First-principles data

fluorinated bixbyite In2O3(111), with 3.4 F per nm², reaction In(acac)2* + F* + Sn(acac)2(g) → In(acac)3* + SnF(acac)(g) at a top In atom (originally bonded to 3 O and 3 F), 1.78 nm² cell / rev-vdW-DF2//r2SCAN+rVV10 (remark: not checked against measurements; a state may be metastable) / reaction energy for uptake of the ligand: 0.50 eV
bare a-HfO2 slab, reaction Hf(OCH3)* + CH3OH(g) → Hf(OCH3)2* + H* (on O) at a top Hf atom (originally bonded to 5 O), 1.19 nm² supercell / ωB97M-V//r2SCAN+rVV10 (remark: not checked against measurements; a state may be metastable; one patch of a glass that a learned potential made) / reaction energy for uptake of the ligand: -1.60 eV
bare a-Al2O3 slab, reaction AlCl3* + CO(g) → AlCl3(CO)* at a top Al atom (originally bonded to 3 O), 1.11 nm² supercell / RPBE//r2SCAN+rVV10 (remark: not checked against measurements; a state may be metastable; one patch of a glass that a learned potential made) / reaction energy for uptake of the ligand: 0.13 eV
α-AlF3(01-12) with one extra AlF3 formula unit, reaction Al(NMe2)* + F* + HNMe2(g) → Al(NMe2)2* + HF(g) at the added Al atom (originally bonded to 5 F), 1.92 nm² supercell / ωB97M-V//r2SCAN+rVV10 (remark: not checked against measurements) / reaction energy for uptake of the ligand: 0.75 eV
HfF4(100) with a single extra HfF4 formula unit, reaction Hf* + PMe3(g) → Hf(PMe3)* at the added Hf atom (originally bonded to 6 F), 1.52 nm² supercell / rev-vdW-DF2//r2SCAN+rVV10 (remark: not checked against measurements) / reaction energy for uptake of the ligand: -1.38 eV
GaF3(01-12) (5-fold-coordinated site), reaction Ga* + F* + SiCl4(g) → GaCl* + SiFCl3(g) at a top Ga atom (originally bonded to 5 F), 2.01 nm² supercell / HSE06-D3(BJ)//r2SCAN+rVV10 (remark: not checked against measurements; a state may be metastable) / reaction energy for uptake of the ligand: -0.53 eV
HfF4(100), reaction Hf(OCH3)3* + F* + Si(CH3)3(OCH3)(g) → Hf(OCH3)4* + SiF(CH3)3(g) at a top Hf atom (originally bonded to 6 F), 1.52 nm² cell / ωB97M-V//r2SCAN+rVV10 (remark: not checked against measurements; a state may be metastable) / reaction energy for uptake of the ligand: 0.06 eV
non-crystalline ZrF4, reaction ZrCl3* + F* + HCl(g) → ZrCl4* + HF(g) at a top Zr atom (originally bonded to 6 F), 1.39 nm² supercell / HSE06-D3(BJ)//r2SCAN+rVV10 (remark: not checked against measurements; a state may be metastable; one site of one small amorphous model) / reaction energy for uptake of the ligand: 0.57 eV